Calculated properties

compound & functional & remark & result \\
\hline
single Cu atom adsorbed on Cu(110) & r2SCAN+rVV10 & this method missed its lab check on barriers & surface migration energy by the hopping mechanism, easiest direction 0.313 eV; activation energy for adatom hopping in the second easiest direction 1.347 eV; exchange diffusion barrier with a surface atom 0.377 eV \\
lone Ir adatom on 1.5% biaxially compressed Ru(0001) & RPBE & not checked against measurements & surface migration energy by the hopping mechanism, easiest direction 0.433 eV \\
lone Cu adatom on 3% biaxially compressed W(110) & RPBE & not checked against measurements & surface migration energy by the hopping mechanism, easiest direction 0.245 eV \\